Within HSE06-D3(BJ)//r²SCAN+rVV10 with a CCSD(T) cluster correction, the reaction O-H* + SiMe4 → O-SiMe3* + CH4 (first ligand exchange) on amorphous SiO2 with 4.1 OH per nm² (1.45 nm² cell) (remark: not checked against measurements; one patch of a glass that a learned potential made; the reference surface relaxed to a lower form) is found to have an adsorption energy before reaction (negative if bound) of -0.69 eV, a reaction energy (from the separated reactants to the separated products) of -1.61 eV, a reaction energy (from the separated reactants to the adsorbed products, before desorption) of -1.86 eV and a desorption energy of the gaseous product of 0.26 eV.
Within r²SCAN+rVV10, the etch step (*N)2SiF2 + H(g) → (*N)SiF2• + *NH (H• breaking the Si-N back bond, from the N side; once the site has reacted with 1 HF; the site also has a dative bond to *NH2) on β-Si3N4(0001) with 6.0 NH2 and 6.0 NH per nm² (1.50 nm² cell) (remark: not checked against measurements) is found to have an adsorption energy before reaction (negative if bound) of -0.16 eV.
The reaction GeH3(g) + H* → GeH4(g) (abstraction by a radical) at a surface Ge atom next to Si on H-saturated Si(001)-(2×1) surface (periodic cell with a 2.36 nm² cross section) was studied in RPBE//r²SCAN+rVV10 (remark: not checked against measurements), where its adsorption energy before reaction (negative if bound) equals 0.11 eV, its reaction energy (from the separated reactants to the separated products) equals -0.58 eV, its reaction energy (from the separated reactants to the adsorbed products, before desorption) equals -0.51 eV and its desorption energy of the gaseous product equals -0.07 eV.
The reaction SiH3Cl(g) → SiH2Cl* + H* (dissociative adsorption) at two top atoms that face each other across a trough (bare Si and bare Si) on Si(110) with H termination away from the reaction site (1.25 nm² slab cell) was studied in HSE06-D3(BJ)//r²SCAN+rVV10 (remark: not checked against measurements), where its adsorption energy before reaction (negative if bound) equals -0.37 eV and its reaction energy (from the separated reactants to the product) equals -2.60 eV.
The etch step (*Ge)3GeCl + HF(g) → (*Ge)2GeClF + *GeH (HF breaking the Ge-Ge back bond) on Ge(111), with one H on each top Ge atom (1.25 nm² cell) was studied in HSE06-D3(BJ)//r²SCAN+rVV10 (remark: not checked against measurements), where its adsorption energy before reaction (negative if bound) equals -0.28 eV and its reaction energy (from the separated reactants to the product) equals 0.73 eV.